clean (111) facet of Cu, full inhibitor layer of p-toluidine (bound by toluidine → C7H8N* + ½ H2), 1.48 nm² surface unit cell, packing density 4.0 molecules/nm² by r2SCAN+rVV10 → diameter of the widest opening once the most weakly held molecule is removed 1.6 Å, fraction of the surface covered by the molecules' van der Waals spheres 1, diameter of the widest opening 0.4 Å, mean height of the molecules' top atoms above the surface 6.7 Å
bare TiN(100), full inhibitor layer of 1,2,4-triazole (bound by triazole → C2H2N3* + ½ H2), 1.78 nm² cell, 5.6 molecules per nm² by r2SCAN+rVV10 → diameter of the widest opening once the most weakly held molecule is removed 1.8 Å, fraction of the surface covered by the molecules' van der Waals spheres 0.94, diameter of the widest opening 1.1 Å, mean height of the molecules' top atoms above the surface 4.1 Å